Calculated properties

We ran r²SCAN on Al₃Ru₄Mo (space group No. 65) (Cmmm order with 42% unlike pairs) and found that its formation energy is -0.64 eV/atom.
We ran PBEsol+D3(BJ) on ordered In₀.₇₅Al₀.₂₅P₀.₅As₀.₅ (space group No. 156) and found that its formation energy is -0.17 eV/atom.
When La2FeIr4Si3 (space group P-4m2) is calculated with GGA-PBEsol (remark: not the ground state), the formation energy is -0.88 eV/atom.
We ran r²SCAN on Hf4NbMoN6 (space group Amm2) and found that its formation energy is -1.53 eV/atom.
When Ru2N (space group I41/amd) is calculated with rMS-RPBEl (remark: doubtful: it includes the strain energy of another functional's geometry), the formation energy is 0.66 eV/atom.
We ran PET-OMat-S (machine-learned potential) on Cr₂MoGe (space group No. 40) and found that its formation energy is -0.06 eV/atom.
We ran mBEEF on Co₂Mg₄YSr (space group No. 38) (remark: doubtful: it includes the strain energy of another functional's geometry) and found that its formation energy is 0.10 eV/atom.
When ordered In₀.₅Al₀.₅Se (space group No. 123) is calculated with RPA@r2SCAN, the formation energy is -0.46 eV/atom.
We ran SevenNet-0 (machine-learned potential) on Ba₅Sb₂OSe (space group No. 123) and found that its formation energy is -1.63 eV/atom.
We ran r²SCAN on Ni2CoSi (space group F-43m) and found that its formation energy is -0.24 eV/atom.
When CsCuF3 (space group P4/mbm) is calculated with r²SCAN, the formation energy is -2.34 eV/atom.
We ran MACE-MPA-0 (machine-learned potential) on MgPrPO (space group No. 166) and found that its formation energy is -2.01 eV/atom.
We ran MACE-MPA-0 (machine-learned potential) on ZnHg₂PbTe₄ (space group No. 82) and found that its formation energy is -0.24 eV/atom.
When In₄GeSb₂Se (space group No. 121) is calculated with r²SCAN, the formation energy is -0.27 eV/atom.
We ran r²SCAN on In₅N₃As₂ (space group No. 160) and found that its formation energy is 0.00 eV/atom.
We ran rev-vdW-DF2 on ordered GeS₀.₅Te₁.₅ (space group No. 164) and found that its formation energy is -0.02 eV/atom.
We ran optB88-vdW on MnCu14Ge (space group P4/mmm) (remark: doubtful: it includes the strain energy of another functional's geometry) and found that its formation energy is 0.06 eV/atom.
When LaAuTe2 (space group Pnnm) is calculated with GGA-PBEsol, the formation energy is -0.89 eV/atom.
We ran GGA-PBEsol on CdMo₂C (space group No. 160) and found that its formation energy is -0.02 eV/atom.
We ran PET-OMat-S (machine-learned potential) on AlGa₄N₂As₃ (space group No. 160) and found that its formation energy is -0.19 eV/atom.
We ran OFR2 on In₄LiY₅ (space group No. 123) (remark: doubtful: it includes the strain energy of another functional's geometry) and found that its formation energy is -0.45 eV/atom.
When Mg2Zr2CoPdIn2 (space group P-4m2) is calculated with GGA-PBEsol, the formation energy is -0.27 eV/atom.
When Zn₂Ba (space group No. 15) is calculated with PET-MAD-S 1.6 (machine-learned potential), the formation energy is -0.22 eV/atom.
We ran OFR2 on NiRb₂F₅ (space group No. 123) (spins ferromagnetic) (remark: doubtful: it includes the strain energy of another functional's geometry) and found that its formation energy is -2.34 eV/atom.